Calculations on HgVSbI6 in #149 with r2SCAN+U+rVV10 yield an on-site magnetic moment m_Hg of -0.12 μ_B and an on-site magnetic moment m_V of 2.64 μ_B.